Calculated properties

compound & symmetry & case & theory & remark & result & experimental value \\
\hline
cubic Pd$_3$In & Pm-3m & - & vdW-DF2 & - & density of states within about 0.2 eV of the Fermi level 0.895 states/eV per atom & - \\
rocksalt SnTe & Fm-3m & -2.25% [001] uniaxial strain & AM05 & without LO-TO splitting & top optical phonon 53 cm⁻¹ & unstrained SnTe (rock salt, Fm-3m): zone-centre TO phonon 3.2 meV (4 K) \\